First-principles data

With r²SCAN+U, we obtain for Cs3PuF7 (Cm) a Pu magnetic moment of 3.53 μ_B.

Calculations on Y2Pt3P (Fmmm) with DFT (r2SCAN) yield an Y 4d PDOS at EF (states/eV/Y atom) of 0.34, a Pt 5d PDOS at EF (states/eV/Pt atom) of 0.15 and a P 3p PDOS at EF (states/eV/P atom) of 0.20.

With DFT (r2SCAN), we obtain for SrAs2O6 (P-31m) a B0 of 126 GPa.

With r²SCAN+U, we obtain for RaNiOsO6 (P312) an avg. Bader vol. (Ra) of 29.5 Å^3, an avg. Bader vol. (Ni) of 8.7 Å^3, an avg. Bader vol. (Os) of 9.1 Å^3 and an avg. Bader vol. (O) of 14.9 Å^3.

With DFT (r2SCAN), we obtain for AgZn2Ga (R3m) an interband contribution to ε2 at 0.5 eV of 138, an interband contribution to ε2 at 0.75 eV of 92, an interband contribution to ε2 at 1 eV of 51, an interband contribution to ε2 at 1.25 eV of 28, an interband contribution to ε2 at 1.5 eV of 19 and an interband contribution to ε2 at 2 eV of 26.

Calculations on C15H11NO4S (P-1) with r²SCAN+rVV10 yield a computed direct band gap of 2.97 eV.

Calculations on LaY2Mg (Immm) with DFT (r2SCAN) yield an avg. Bader vol. (La) of 34.4 Å^3, an avg. Bader vol. (Y) of 30.9 Å^3 and an avg. Bader vol. (Mg) of 31.8 Å^3.

Calculations on Y2TiSnO7 (Imma) with DFT (r2SCAN) yield a NN Ti–O separation of 1.95 Å, a NN Sn–O separation of 2.05 Å and a NN Y–O separation of 2.21 Å.

With hybrid DFT (HSE06), we obtain for Fr2NaHoCl6 (Fm-3m) (remark: 4f levels left out) a computed direct band gap of 6.68 eV, a computed band-gap energy (incl. SOC) of 6.59 eV and a computed minimum direct band gap with spin-orbit coupling of 6.59 eV.

Calculations on Ba6Sb2PI3 (C2/m) with r²SCAN+rVV10 yield a hull distance of 6 meV per atom, a cohesive energy per atom of 3.92 eV per atom, a D_calc of 4.71 g/cm3 and a ΔEf with SOC of -1.672 eV per atom.

With DFT (r2SCAN), we obtain for PdAg2 (C2/m) an unscreened Drude plasma frequency ħω_p of 6.75 eV, a minimum principal-axis bare plasma energy ħω_p,min of 6.56 eV, a quasi-static Q_LSPR (−ε1/ε2) at 633 nm of 0.49, a total solar absorptance of an opaque surface of 32 %, a daylight transmittance of a 10 nm film of 31 % and a spectral width of the indefinite-permittivity range of 0.00 eV.

Calculations on Y3ScPd2 (Immm) with DFT (r2SCAN) yield a size of the Pd NMR quadrupolar coupling CQ of 210 MHz and a max. NQR freq. (Pd) of 56.9 MHz.

With r²SCAN+rVV10, we obtain for NaAgNpSe3 (Cmcm) an abs(m_spin) on Np (SOC) of 2.93 μ_B.

Calculations on Cs2LaBiS4 (P2/m) with r²SCAN+rVV10 yield a Cs 5p electron count per atom (filled states) of 6.0, a normalized first moment of the occupied Cs 5p projected density of states about the VBM of -8.06 eV, a La 5d electron count per atom (filled states) of 1.7, a La 4f electron count per atom (filled states) of 0.2, a normalized first moment of the occupied La 4f projected density of states about the VBM of -0.92 eV and a Bi 6s electron count per atom (filled states) of 2.0.

With DFT (r2SCAN), we obtain for Zr3Ti2Ga3 (P63/mcm) a principal EFG component Vzz at the Zr site of -5.41 ×10²¹ V/m², an EFG asymmetry (Zr) of 0.26, a size of the Zr NMR quadrupolar coupling CQ of 23.0 MHz, a max. NQR freq. (Zr) of 6.81 MHz, a principal EFG component Vzz at the Ti site of -2.10 ×10²¹ V/m² and an EFG asymmetry (Ti) of 0.00.

Calculations on LuCoO2 (R-3m) with r²SCAN+U shifted to the HSE06 gap yield a refractive index at 589 nm (E ⊥ c) of 3.18 and a refractive index n in the crystallographic c direction at λ = 589 nm of 2.20.